Formula; Space group; Case; Theory; Remark; Result
O⁻ formation via the gas-phase ion-pair process BiO + e → O⁻ + Bi⁺ + e; -; -; CCSD(T)//ωB97X-D3(BJ); "not checked against measurements; an atom's spin-orbit lowering may be too small"; thermochemical onset at 0 K 9.53 eV
gas-phase reaction Se(NEt2)2 → Se(NHEt)(NEt2) + C2H4; -; -; ωB97M-V//PBE0-D3(BJ); not checked against measurements; "enthalpy of activation at 298 K (one step) 271.9 kJ mol⁻¹; one-step activation free energy at 298 K and 1 bar 272 kJ mol⁻¹; one-step activation free energy at 500 K and 1 bar 272 kJ mol⁻¹; one-step activation free energy at 700 K and 1 bar 271 kJ mol⁻¹"
non-crystalline In–Ga–Zn oxide with [In]:[Ga]:[Zn] = 5:1:3; -; "O atom (bonded to 2 In and 2 Zn; 3.95 Å from the defect) at interstitial H (charge -1; as a hydroxyl; nearest metals Ga at 2.4 Å, Ga at 2.5 Å, In at 2.6 Å, Zn at 3.0 Å and In at 3.1 Å)"; HSE06 on r2SCAN geometries; "such values missed their lab check; a learned potential made the glass; it may ionize in a larger cell; metals trap two of the electrons, and in HSE06 such forms are almost never as stable as charge +1; includes a lasting rearrangement of the glass"; ¹⁷O C_Q -2.56 MHz
a-SiO2 slab with 4.1 surface OH per nm²; -; "reaction [C4H12NSi]* + Ru(cymene)(chd) → [C4H12NSi]Ru(cymene)* + chd (Ru(cymene)(chd) = (1,3-cyclohexadiene)(p-cymene)ruthenium) at a full inhibitor layer of bis(dimethylamino)dimethylsilane (bound by SiMe2(NMe2)2 + H* → SiC4H12N* + C2H7N; 2.1 per nm²), A = 1.45 nm², P = 10 Pa"; transition-state theory on optB88-vdW//r2SCAN+rVV10; "not checked against measurements; a spectator ligand has slipped on or left its metal; no saddle was found; one patch of a glass that a learned potential made; the products lie above the transition state; the slab has a lower form; with estimated vibrations"; "log10 of net reaction events per site per second at 150 °C, disregarding competing reactions -28.1; log10 of net reaction events per site per second at 250 °C, disregarding competing reactions -22.7; log10 of net reaction events per site per second at 350 °C, disregarding competing reactions -19.1"
gas-phase dissociative electron attachment e⁻ + Ru(allyl)Cl(CO)3 → Ru(allyl)Cl(CO)2⁻ + CO; -; -; PBE0-D3(BJ)//ωB97X-D3(BJ); not checked against measurements; thermochemical onset at 0 K -0.39 eV
bare Cu(111) surface; -; "reaction HfCp(NMe2)3 → C11H22HfN3* + H* (by C-H scission; HfCp(NMe2)3 = (cyclopentadienyl)tris(dimethylamido)hafnium) at a full inhibitor layer of 2,2,6,6-tetramethyl-3,5-heptanedione (enol) (bound by Hthd → C11H19O2* + ½ H2; 1.3 per nm²), less one molecule per cell,, lateral cell area: 1.48 nm²"; rev-vdW-DF2//r2SCAN+rVV10; "not checked against measurements; a product has no bond to the surface, and might desorb; the inhibitors move aside, over an unknown barrier"; E(adsorbed products) − E(separated reactants) -0.71 eV
antiparallel bilayer SnSe2 sliding from AbC AcB to AbC BaC stacking; -; P = 8 GPa along the layer normal, ABC notation starting at the bottom, uppercase for anion sites; optB86b-vdW; not checked against measurements; "a (fixed at the monolayer value) 3.831 Å; electrostatic potential step change (top − bottom, in vacuum) -144.9 mV; switchable 2D sheet polarization (half the size of the change in dipole per area normal to the plane) 0.642 pC/m; single-layer 2D elastic constant C11 62.9 N/m; single-layer 2D elastic constant C12 15.0 N/m"
splitting of adsorbed O2 into 2 adsorbed oxygen atoms on the silicon-terminated (112) face of tetragonal MoSi2 already carrying 12.1 oxygen atoms per square nanometer; -; simulation cell of 1.24 nm² in the surface plane; RPBE//rev-vdW-DF2; "not checked against measurements; the surface itself rearranges; it may split as it lands; the layer rearranges into a higher form than its reference, and a lower one may exist; the layer has a lower arrangement that the search missed; may include a further rebuilding of the surface"; surface reaction energy ΔE, each adsorbate in its own cell -3.22 eV
diffusion of nickel atoms along the Σ9 coincidence-site-lattice symmetric tilt boundary (221)[1-10] in fcc silver; -; -; PBEsol; "the same calculation in r2SCAN missed its lab check; may depend on the cell's width"; "activation energy difference relative to bulk diffusion, along the easiest direction -1.15 eV; lowest grain-boundary diffusion activation energy relative to bulk, including the segregation energy -1.20 eV"
gaseous HNO3; -; name: nitric acid; ωB97M-V//ωB97X-D3(BJ); "not checked against measurements; spin-contaminated"; VDE of the anion (substantial bond elongation) 3.03 eV
dissociation of adsorbed CH3CH into adsorbed CH3C and an adsorbed H atom on Si-terminated MnP-type RhSi(011) (axes b < a < c); -; -; optB88-vdW//rev-vdW-DF2; not checked against measurements; surface reaction energy ΔE, each adsorbate in its own cell 0.81 eV
SiH(NMe2)3 adsorbed on bare Ru(0001); -; intact molecule, surface coverage 0.99 nm^-2; rev-vdW-DF2; "the same calculation in r2SCAN+rVV10 missed its lab check; at best metastable, as a reacted form is lower in r2SCAN+rVV10"; E_slab+ads − E_slab − E_ads,free -1.70 eV
MeOH adsorbed on β-Si3N4(0001) with 6.0 F and 6.0 NH per nm²; -; intact molecule, surface coverage 0.67 nm^-2; r2SCAN+rVV10; -; "length of the shortest O-H···F H-bond, measured from the adsorbate H atom to the acceptor 1.94 Å; largest change in C-O bond length on adsorption 0.007 Å; largest change in O-H bond length on adsorption 0.003 Å; largest change in C-H bond length on adsorption -0.002 Å"
short-circuited WN(0001)/Al0.67Sc0.33N(0001)/WN(0001) capacitor with a wurtzite film and N-terminated electrodes; -; 8 cation layers thick, ordered alloy with zigzag minority-cation chains, NiAs-type WN strained to match the film, abrupt interfaces, single domain; PBEsol on r2SCAN+rVV10 geometries; "the same calculation in r2SCAN+rVV10 missed its lab check; an electrode reconstructed; a band edge is near the Fermi level in r2SCAN+rVV10, so carriers may spill into the film; includes any change in the interface's bonding"; change in electron Schottky barrier height on polarization reversal (P away from minus toward the electrode) -0.36 eV
the transition state of the gas-phase protolysis WCl5 + (CH3)3CNH2 → W((CH3)3CNH)Cl4 + HCl; -; doublet path; ωB97X-D3(BJ); -; "interatomic distance R(H-Cl) of the incipient bond 1.38 Å; Mayer bond order of the forming H-Cl bond 0.74"
SiC (polytype 3C, space group F-43m, dopant N, Si-site dopant occupancy 3.7%, concentration 1.8×10²¹ cm⁻³); -; periodically repeated neutral impurity with 3m point symmetry, at the pure host's r2SCAN lattice constants, SOC not included; LAK on r2SCAN geometries; not checked against measurements; "conduction-band shift ΔEc relative to the undoped crystal, aligned at the host cores 0.115 eV; spectral weight retained by the conduction band edge 86 %; proportion of the CBM wavefunction residing on N 5.8 %; CBM spin splitting (minority − majority) -0.126 eV"
MgO; Fm-3m, #225; v_Mg defect, charge -1, spin 1/2, about C4v symmetry, nucleus: O with 6 Mg at 2.08 to 2.15 Å, 2.93 Å from the atom with the most spin, mean of 4 alike; HSE06; HSE06, which gave the structure, may spread the hole too far; p contribution to the site's PAW-sphere spin magnetisation 0.024 electrons
gas-phase dissociation SiCpCl2 → SiCl2 + Cp; -; -; r2SCAN-D4//ωB97X-D3(BJ); not checked against measurements; bond dissociation energy D_0 1.40 eV
N2O adsorbed on bare α-Al2O3(0001); -; coverage 0.73 per nm², intact; r2SCAN+rVV10; -; "Bader charge on the adsorbate (net, positive for electron loss) -0.01 e; vacuum level shift upon adsorption -0.36 eV"
polar orthorhombic (Pca21) ZrO2; -; (001)-oriented film under -2% epitaxial (biaxial) strain, coherent switching by the shift-across (SA) path through Pbcm; r2SCAN+rVV10; not checked against measurements; "polarization reversal barrier 123.2 meV per formula unit; half the switched polarization along c 64.4 μC/cm2"
NH2N* decomposition to NH2* + N* on the mixed N–Ti termination of TiN(100); -; -; rev-vdW-DF2; this method missed its lab check; activation barrier relative to the adsorbed reactant 1.00 eV
one Ag atom on free-standing pristine monolayer 1H-MoS2, at 4% biaxial tension; -; at the transition state for passing through; r2SCAN+rVV10; -; "distance from the sheet's mid-plane 0.00 Å; QTAIM charge of Ag 0.24 e; Hirshfeld magnetic moment of Ag 0.03 μ_B; N↑ − N↓ 1 μ_B; closest Ag–S distance 2.43 Å; closest Ag–Mo distance 2.56 Å"
oxidation of the Si-Si bond in the silicon cluster model Si(SiH3)2(OH)-SiH3 by aqueous H2O2/HCl; -; 3 extra explicit H2O, preassociated etchant at 1 mol/L, multistep oxidation; ωB97M-V/SMD//B3LYP-D4; this method missed its lab check; "maximum Gibbs energy rise from the reactants or any minimum to a later transition state at 25 °C 115.7 kJ mol⁻¹; log10(k_Eyring/s⁻¹) per bond at 25 °C with 1 mol/L pre-associated etchant -7.5"
H2O on a GaN(0001) slab with NH2 on three out of four top Ga atoms and NH3 on the others; -; intact molecule, surface coverage 0.95 nm^-2; RPBE-D3//r2SCAN+rVV10; "not checked against measurements; the slab has an unscreened polarization field"; E_slab+ads − E_slab − E_ads,free -0.31 eV